First-principles data

Formula	Space group	Method	Calculated widest gap in the density of states around E_F [eV]	Calculated ε(lowest unoccupied) − ε(highest occupied) [eV]
Zn₂SnGeO₆	R3	r2SCAN	2.026	2.026